According to r²SCAN, the (1 1 0) surface of AuSn₄ [I4₁/a, tetragonal] (4.4 Å thick film) has a surface energy of 0.38 J/m2. According to r²SCAN, Sc₂FeAg [P4/mmm, tetragonal] has a density of states within about 0.2 eV of the Fermi level of 0.469 states/eV per atom and a mean Fermi velocity of 4.983 10⁵ m/s. According to SG4, Sb_Se (site 4 of 5) in HfSn₄Se₁₀ [C2/m, monoclinic] (sublattice concentration 1/20) (remark: doubtful: it includes the strain energy of another functional's geometry) has a substitution energy of 1.36 eV. According to r²SCAN, Au_Ir in ZrIr₂Cu [P4/mmm, tetragonal] (25% Au-doped) has a density of states within about 0.4 eV of the Fermi level of 0.274 states/eV per atom. At the WC level, the (100) surface of CrPtNi3 [C2/m] (19.0 Å film) shows a density of states within about 0.2 eV of the Fermi level of 1.574 states/eV per atom. According to r2SCAN+SOC, Ag substituting for Mg in MgPt2Al [I4/mmm] (1 in 8) (remark: doubtful: it includes the strain energy of another functional's geometry) has a substitution energy of 1.53 eV. At the GGA-PBEsol level, the (1 0 0) surface of WRuNi₂ [I-4m2, tetragonal] (7.4 Å thick film) shows a work function of 4.83 eV. At the HSE level, a sheet of SrS2O6 shows a computed widest gap near the Fermi level of 7.244 eV and a computed gap between filled and empty levels of 7.244 eV. At the r²SCAN level, Pb substituting for Cu (site 1 of 2) in Cu2InAlO4 [Pmma] (1 in 8) shows a lattice constant a of 11.69 Å, a lattice constant b of 3.040 Å, a lattice constant c of 5.412 Å, a mean distance from the doped site to its 2 nearest neighbours of 2.257 Å and a change in volume per atom of 1.965 %. According to HSE, Si_Ga in GaAl₃N₃P [Cm, monoclinic] (sublattice concentration 1/4) has a computed gap between filled and empty levels of 0.000 eV. At the WC level, the (10-10) surface of Zr2V3Pt [P63/mmc] (4.4 Å film) shows a work function of 2.77 eV. According to GGA-PBEsol, Zn_Al in Zr₅AlC₂ [P-6m2, hexagonal] (sublattice concentration 1/4) has a substitution energy of 0.71 eV. According to HSE, N_O (site 5 of 5) in clinohedrite (CaH₂ZnSiO₅) (sublattice concentration 1/20) (remark: doubtful) has a computed widest gap near the Fermi level of 2.653 eV. According to r²SCAN, a (11-20) slab of BaAlSnH (thickness ≈ 11 Å, indices referred to the ordered cell, I substituted for the outermost H) has an electron affinity of 3.75 eV. According to r2SCAN+D3(BJ), Nb2Pt3S2Se8 [C2/m] has a density of 7.692 g/cm³, a mean distance to the nearest neighbour of 2.484 Å, a lattice constant a of 22.20 Å, a lattice constant b of 3.592 Å, a lattice constant c of 8.308 Å and a β of the conventional cell of 107.1 °. According to HSE, Sc_Ti in Ti₄Ir₇Si₆ [Im-3m, cubic] (sublattice concentration 1/8) has a density of states within about 0.4 eV of the Fermi level of 0.273 states/eV per atom. At the r2SCAN+D3(BJ) level, a neutral Se vacancy (site 2 of 3) in TaSn4S7Se3 [P3m1] (45-atom cell) shows a density of states within about 0.4 eV of the Fermi level of 0.176 states/eV per atom. At the GGA-PBEsol level, the (11-20) surface of MgYAu₄Zn₂ [R-3m, rhombohedral] (9.0 Å thick film) shows a surface energy of 1.12 J/m2. At the GGA-PBEsol level, the (100) surface of Sc6Zr2O [C2/m] (11.6 Å film) shows a work function of 3.41 eV. According to r2SCAN+SOC, a neutral Mg-on-Al antisite (site 2 of 3) in MgLa2Zn3Al4 [P-4m2] (30-atom cell, from the pure elements) (remark: doubtful: it includes the strain energy of another functional's geometry) has a formation energy of 0.45 eV. At the HSE level, S_P (site 3 of 4) in In₄Al₃P₄As₃ [Cm, monoclinic] (sublattice concentration 1/12) shows a computed widest gap near the Fermi level of 1.188 eV and a computed gap between filled and empty levels of 0.000 eV. According to r²SCAN, Mg_Si (site 4 of 11) in Ge₃Si₁₁ [Cm, monoclinic] (4.55% Mg-doped) has a computed widest gap near the Fermi level of 0.211 eV and a computed gap between filled and empty levels of 0.000 eV. At the HSE level, Bᵢ⁰ in Ba₂Pt₃ZnSi₄ [P-4m2, tetragonal] (30 atoms per supercell, pure elements as reference) (remark: doubtful: it includes the strain energy of another functional's geometry) shows a formation energy of 1.11 eV. Experimentally, undoped Ga2S3 (α, monoclinic, Cc) has an optical gap of 3.44 eV. According to GGA-PBEsol, Na substituting for Ga (site 1 of 2) in monoclinic Ga2S3 [Cc] (6.25% Na) (remark: doubtful: the cell isn't fully relaxed) has a computed widest gap near the Fermi level of 0.911 eV and a computed gap between filled and empty levels of 0.911 eV. According to HSE, As_Sn (10-fold site) in Pd₂AgSn₄ [R-3m, rhombohedral] (sublattice concentration 1/16) has a density of states within about 0.4 eV of the Fermi level of 0.327 states/eV per atom. Measurements on undoped CdSe (hexagonal, P63mc) find a band gap of 1.7 eV. According to r2SCAN+rVV10, Bi substituting for Cd in wurtzite CdSe [P63mc] (1 in 18) has a computed widest gap near the Fermi level of 1.252 eV and a computed gap between filled and empty levels of 0.000 eV. At the r2SCAN+rVV10 level, the (1 0 0) surface of YbRu₂Si₂ [I4/mmm, tetragonal] (4.1 Å thick film) (remark: 4f levels left out) shows a computed band gap of 0.00 eV. At the r²SCAN level, the (1 0 0) surface of Gd₂CuO₄ [I4/mmm, tetragonal] (7.7 Å thick film) shows a net magnetic moment of 2.05 μB/atom. At the PET-MAD-S 1.6 (machine-learned potential) level, B₅P₂AsSb₂ [C2, monoclinic] shows an elastic Debye temperature of 651.4 K. According to GGA-PBEsol, the (1 1 0) surface of Ba₂Zn [I4/mmm, tetragonal] (5.7 Å thick film) has a work function of 2.46 eV. At the BEEF-vdW level, V_F⁰ (site 3 of 6) in a sheet of ZnBi₂F₁₂ (30 atoms per supercell, pure elements as reference) (remark: doubtful: it includes the strain energy of another functional's geometry) shows a formation energy of 1.62 eV. According to PBEsol+DMFT, Mn₂TiS₄ [C2/m, monoclinic] has a largest lasting moment of a d shell in the paramagnet of 3.006 μB and a largest instantaneous moment of a d shell of 3.313 μB.